Computed values

Calculations on As substituting for Si in Mn4Si3Ge [R3] (8.33% As) with PBEsol yield an a of 6.377 Å, a cell length c of 7.882 Å, a mean distance between the dopant and its 13 nearest neighbours of 2.618 Å and a change in average atomic volume of 0.634 %.

With LDA, we obtain for the (001) surface plane of HfOS [No. 198] (5.6 Å film) an EA of 3.55 eV.

Calculations on a two-dimensional crystal of Sc2Sb2S3Te3 [No. 8] (2 layers) with PBE+D3(BJ) yield a calculated energy gap of 0.62 eV.

With PBE, we obtain for TiNbSiGe [No. 8] an a of 8.895 Å, a cell length b of 3.620 Å and a cell length c of 4.658 Å.

With PBEsol, we obtain for TiW2CN2 [No. 187] a calculated energy gap of 0.00 eV.

Calculations on a neutral O vacancy (next to 1 Ta) in ScPb2TaO6 [Amm2] (30-atom cell, from the pure elements) with MACE-MPA-0 (machine-learned potential) yield a formation enthalpy of 5.34 eV.

With HSE06@PBE, we obtain for the (010) surface plane of Ta2O5 [No. 59] (13.0 Å film) a valence band maximum below the vacuum level of 6.82 eV.

With PBE+D3(BJ), we obtain for the point defect V(Sn)^{0} (site 2 of 2) in a sheet of Sn3PbO4 (32-atom cell) (remark: doubtful) a valence band maximum below the vacuum level of 5.17 eV.

With PBEsol, we obtain for the point defect Al(Si) (next to 2 Ge, 3 Si, 2 V and 3 W) in VW2Ge3Si3 [No. 8] (1 in 9) a N(E) within ~0.4 eV of E_F of 0.323 states/eV per atom.

Calculations on a (11-20) slab of ordered GaP0.5Sb0.5 (about 8 Å thick, with As for the outermost Sb) with HSEsol yield an EA of 3.77 eV.

With LDA, we obtain for the point defect I(S) in Y4P2S3 [No. 187] (1 in 9) a substitution energy of 1.98 eV.

Calculations on Cu with BLYP yield a N(E) within ~0.2 eV of E_F of 0.288 states/eV per atom and an average v_F of 11.31 10⁵ m/s.

Calculations on the point defect Zr(Sc) in ScBiO3 [No. 161] (1 in 6) with PBEsol yield a substitution energy of 1.34 eV.

With PBEsol, we obtain for the point defect V(Ti)^{0} (site 1 of 2) in ordered TiSi0.75Ge0.25 [No. 10] (32-atom cell) an average outward movement of the atoms coordinating the defect site of -0.053 Å and a max. displacement of host atoms of 0.115 Å.

With PBEsol, we obtain for ordered Ga0.5Al0.5N [No. 156] an enthalpy of formation of -1.07 eV atom⁻¹.

Calculations on a neutral Ge vacancy in rhombohedral GeSe [R3m] (32-atom cell) with PBE yield a calculated highest occupied to lowest unoccupied eigenvalue gap of 0.000 eV.

With PBE, we obtain for the (11-20) surface of NbMoN2 [P63/mmc] (7.2 Å film) a N(E) within ~0.2 eV of E_F of 0.631 states/eV per atom.

Calculations on the (110) surface of zinc-blende SnC [F-43m] (3.6 Å film, hydrogen-capped) with PBEsol yield a nucleus-to-nucleus film thickness excluding hydrogen atoms of 1.790 Å and a minimum interatomic distance excluding H atoms of 2.154 Å.

With LAK, we obtain for InAlMgO4 [No. 160] (remark: doubtful) a m_h* (harmonic average over directions) of 2.596 m0.

Calculations on the point defect V(S)^{0} (site 2 of 3) in ordered GaSe0.25S0.75 [No. 156] (under -2.4% of biaxial strain in the (0001) plane, 32-atom cell) with PBE+D3(BJ) yield an average outward movement of the atoms coordinating the defect site of -0.201 Å and a max. displacement of host atoms of 0.205 Å.

Calculations on YPaO4 [I41/amd] with PBEsol yield an enthalpy of formation of -3.80 eV atom⁻¹.

With PBEsol, we obtain for the (100) surface plane of PbS2 [No. 140] (12.1 Å film) a surface energy γ of 0.43 J/m².

With PBE+D4, we obtain for the (001) surface plane of ordered In0.5Ga0.5Bi [No. 115] (4.7 Å film) (remark: doubtful: it includes the strain energy of another functional's geometry) a surface energy γ of 0.44 J/m².

With HSEsol, we obtain for a two-dimensional crystal of TiAsCl [No. 156] (3 layers) (remark: doubtful) a valence band maximum below the vacuum level of 4.60 eV.

Calculations on As substituting for Ge (site 6 of 6) in Sn2Ge3 [Cm] (1 in 18) with LDA yield a N(E) within ~0.4 eV of E_F of 0.120 states/eV per atom.

With r2SCAN, we obtain for the point defect C(P) in ordered NbAs0.75P0.25 [No. 8] (1 in 6) a substitution energy of 2.72 eV.

Calculations on MgCdZn4O5Cl [No. 1] (close pair) with PBEsol yield an a of 6.466 Å, a cell length b of 6.459 Å, a cell length c of 9.133 Å and a d_min(Cl–Cl) of 3.291 Å.

With MACE-MPA-0 (machine-learned potential), we obtain for a neutral O interstitial in TiZrS2Se2 [P-3m1] (24-atom cell, from the pure elements) (remark: doubtful: it includes the strain energy of another functional's geometry) a formation enthalpy of 0.10 eV.

With rSCAN, we obtain for Pt6SiGe2 [No. 174] a N(E) within ~0.4 eV of E_F of 0.199 states/eV per atom.

Calculations on the point defect V(Ba)^{0} in rhombohedral BaTiO3 [No. 160] (under +1.2% of biaxial strain in the (0001) plane, 35-atom cell, from the pure elements) with PBE yield a formation enthalpy of 8.74 eV.

Calculations on the (110) surface plane of MnFeNi2 [No. 47] (8.1 Å film) with MEAM (force field) (remark: not the ground state) yield a surface energy γ of 1.74 J/m².

With PBEsol, we obtain for the (11-20) surface of In3PAs2 [P3m1] (4.2 Å film) an EA of 3.62 eV.